Computed values

r2SCAN gives Nd2Zn6Ge3(0001) surface (P-62m) (top layer Zn3Ge3, then Nd2Zn3 and, on the other side, top layer Nd2Zn3, then Zn3Ge3) a mean surface energy γ of 1.29 J m⁻² and an azimuthally averaged mean surface stress (tensile > 0) of 1.6 N/m.
r2SCAN gives the point defect V_O^{0} in Gd3BiO3 (C2/m) (O-rich chemical potentials, position 4i, (x, y, z) = (0.34, 0, 0.99)) a formation energy before geometry optimization of 6.72 eV and a change in total magnetization of 0.0 Bohr magnetons.
HSE06 predicts that AgAuP3(001) surface (C2/m) (top layer half a layer of Ag, then P, from the bulk band edges) has an ionization energy of 5.08 eV.
r²SCAN+U gives β-NiB4O7(010) surface (top layer O, then 2 B (out of B2O4), Ni, 4 O (out of B2O4) and 2 O) a surface energy of 0.92 J m⁻².
HSE06 predicts that the Ge_Al-Si_Al complex in α-Al2O3 (R-3c) has a μ_spin(q = +2) of 0 Bohr magnetons, a μ_spin(q = 0) of 0 Bohr magnetons and a μ_spin(q = -2) of 0 Bohr magnetons.
r2SCAN predicts that the (100) surface of SrPd2GaAl (P4/nmm) (ending in SrPd2GaAl over SrPd2GaAl) has an outward shift δz of outer Sr atoms with respect to mid-slab of 0.00 angstrom, an outward shift δz of outer Ga atoms with respect to mid-slab of -0.03 angstrom and an outward shift δz of outer Al atoms with respect to mid-slab of 0.02 angstrom.
r2SCAN predicts that Ba2Zn3As2O2(105) surface (I4/mmm) (top layer half a layer of O, then Zn) has an occupied surface-state energy referenced to the valence band top of 0.17 eV and a mean tensile surface stress (τ11 + τ22)/2 of 0.0 N/m.
r2SCAN gives Y2Mo4O15(011) surface (P2_1/c) (top layer O, then 2 O, from the bulk band edges) an E_vac − E_CBM of 4.38 eV.
r²SCAN with HSE06 band edges predicts that the point defect Co_Cu in chalcopyrite CuBSe2 has a ZPL energy for electron capture by the +1 charge state of 1.82 eV, a relaxation energy for electron capture in charge state +1 of 0.18 eV, an average phonon energy for electron capture in charge state +1 of 33 meV, a S (Huang–Rhys, lower bound) for e⁻ capture at q = +1 of 5.5, a classical barrier for nonradiative electron capture in the +1 charge state of 3.68 eV and a free-to-bound emission peak (radiative electron capture, initial q = +1) of 1.64 eV.
r2SCAN gives hole self-trapping in double perovskite Ba2YSbO6 (Fm-3m) an energy gain of the trapped state over the delocalized state of 0.37 eV, a trap level above the valence band edge of 1.51 eV and a lattice deformation energy of 1.14 eV.
r²SCAN with HSE06 band edges gives the point defect Al_Ge in olivine-type Mg2GeSe4 (growth conditions most conducive to defect formation) (remark: further charges may be stable) a formation energy (charge +1, Fermi level at VBM) of 1.15 eV, a formation energy (charge 0, Fermi level at VBM) of 0.89 eV and a formation energy (charge -1, Fermi level at VBM) of 1.38 eV.
r2SCAN gives Ba3BiO6(10-1) surface (P2_1/c) (top layer O, then O and O) an outward shift δz of outer O atoms with respect to mid-slab of -0.62 angstrom.
HSE06 predicts that Li on Sr's site in SrV2O6 (C2/m) (remark: further charges may be stable; The perfect crystal gains by a distortion that a defect or a carrier set off in another calculation, so it is probably unstable at 0 K, and these numbers are for the undistorted form) has a trap level Et − Ev (2+/-) of 1.45 eV and a trap depth Ec − Et (2+/-) of 2.55 eV.
r²SCAN+rVV10 with HSE06 band edges predicts that the point defect V_Mg in ordered Mg0.25Cd0.25Zn0.5Se (I-42m) (remark: further charges may be stable) has a ZPL energy for electron capture by the -1 charge state of 1.22 eV, a relaxation energy for electron capture in charge state -1 of 0.43 eV, an average phonon energy for electron capture in charge state -1 of 17 meV, a S (Huang–Rhys, lower bound) for e⁻ capture at q = -1 of 25.7, a classical barrier for nonradiative electron capture in the -1 charge state of 0.36 eV and a free-to-bound emission peak (radiative electron capture, initial q = -1) of 0.79 eV.
r2SCAN gives Ca5Ir3O12(21-30) surface (P-62m) (top layer O (out of CaO2), then O, Ir (out of CaIr) and Ca) a WF of 6.03 eV.
r2SCAN predicts that the dilute limit of Fe doping in NbAs (I4_1md) (remark: it replaces Nb; with a chemical potential of -1.35 eV for the replaced atom) has a solution energy relative to the elemental solute of 1.28 eV.
HSE06 predicts that the point defect Te_Sb in half-Heusler YNiSb has a trap level Et − Ev (+/0) of 0.41 eV and a trap depth Ec − Et (+/0) of 0.03 eV.
r2SCAN predicts that La6FeGe2S14(10-10) surface (P3) (top layer half a layer of Fe, then S) has a mean surface energy γ of 0.66 J m⁻² and an azimuthally averaged mean surface stress (tensile > 0) of 0.3 N/m.
HSE06 predicts that the point defect N_O in Sr6CaHf(BO3)6 (R-3) (18f lattice site located at 0.04, 0.16, 0.38) has a trap level Et − Ev (+/0) of 0.77 eV, a trap depth Ec − Et (+/0) of 5.69 eV, a trap level Et − Ev (0/-) of 2.28 eV and a trap depth Ec − Et (0/-) of 4.19 eV.
r²SCAN+rVV10 gives BaAg2Te2(001) surface (Pnma) (top layer Te, then Ag, from the bulk band edges) an E_vac − E_CBM of 4.01 eV.
RPA+ on HSE06's orbitals predicts that K migration by the interstitial mechanism in Si3N4 (β-phase, charge +1) (remark: this method missed its lab check) has an activation energy for migration along [0 0 1] of 0.09 eV.
r2SCAN gives hole self-trapping in AlN (P4_2/mnm) (remark: no self-trapped carrier was found) an energy gain of the trapped state over the delocalized state of 0.00 eV.
r2SCAN predicts that Hf2Zr2C3 (C2/m) has a nearest-neighbour Zr–C distance of 2.26 angstrom and a nearest-neighbour Hf–C distance of 2.27 angstrom.
HSE06 predicts that the point defect Li_Sr in SrAg2SiS4 (I222) has a trap level Et − Ev (0/-) of 0.04 eV and a trap depth Ec − Et (0/-) of 1.67 eV.